{"formula": "amorphous SiO2 with 4.1 F per nm²", "case": "reaction F* + RuO4 → RuO4F* (bound by one of its O in the place of that F), 1.45 nm² cell, gas at 10 Pa", "xc": "transition-state theory on ωB97M-V//r2SCAN+rVV10", "remark": "r2SCAN+rVV10 missed its lab check on sticking probabilities; its electronic state is in doubt; one patch of a glass that a learned potential made; the saddle may be that of another motion; the slab has a lower form; with estimated vibrations", "decadic logarithm of the rate coefficient in s⁻¹ for reaction out of the adsorbed state at 250 °C": -4.8}
{"formula": "amorphous Si3N4 with 4.3 NH2 and 4.3 NH per 100 Å² of surface", "case": "reaction [C5H7O2]* + HfCp(OMe)3 → OMe* + [C5H7O2]Hf(C5H5)(OMe)2 (HfCp(OMe)3 = (cyclopentadienyl)trimethoxohafnium) at a full inhibitor layer of acetylacetone (enol) (bound by Hacac + NH2* → C5H7O2* + NH3; 3.4 per nm²), less one molecule per cell,, supercell area 1.16 nm², p_gas = 10 Pa", "xc": "transition-state theory on optB88-vdW//r2SCAN+rVV10", "remark": "not checked against measurements; an unconfirmed saddle; its edge-sharing tetrahedra may be unusually reactive; one patch of a glass that a learned potential made; the slab has a lower form; with estimated vibrations", "decadic logarithm of the rate coefficient in s⁻¹ for reaction out of the adsorbed state at 250 °C": -12.5}